Simulation summary

We ran DFT-PBEsol on ordered Sn₀.₅SiGe₁.₅N₄ (space group Pm) and found that its average electron effective mass is 0.31 m0. When Na₄Ta₂NbBiO₁₂ (space group I4/mmm) is calculated with DFT-PBE, the calculated density is 6.041 g/cm³, the mean nearest-neighbor separation is 2.139 angstrom, the unit cell dimension a is 5.687 angstrom, the c lattice constant is 16.11 angstrom, the average distance from Nb to its 6 nearest neighbors is 1.974 angstrom and the average distance from Bi to its 6 nearest neighbors is 2.076 angstrom. When a neutral Lu vacancy (next to 2 Ni) in Lu4NiCd (space group F-43m) (24-atom cell, from the pure elements) is calculated with DFT-PBEsol, the formation energy is 2.67 eV. We ran vdW-DF on the (111) face of CaF2-type cobalt disilicide (15.5 Å slab) and found that its computed band gap Eg is 0.00 eV. When the (112̄0) face of AlTaCSi (space group R3m) (9.2 Å slab) is calculated with DFT-PBE, the E_surf is 1.85 J m-2. We ran DFT (r2SCAN) on S substituting for Se (site 1 of 2) in α-AuSe (space group C2/m) (1 in 12) and found that its average DOS within approximately ±0.4 eV of the Fermi level is 0.122 states/eV per atom. When Si_N (site 1 of 3) in Al₂NP (space group P3m1) (1/9 substitution) is calculated with PW91 (remark: doubtful), the total spin magnetic moment of the cell is 0.262 μ_B and the largest on-site spin moment is 0.055 μ_B. We ran PET-OMat-S (machine-learned potential) on V_Al⁰ in ordered AgAl₀.₅Ga₀.₅Te₂ (space group I4̄) (32-atom host supercell, chemical potentials taken from the elemental phases) and found that its formation energy is 2.59 eV.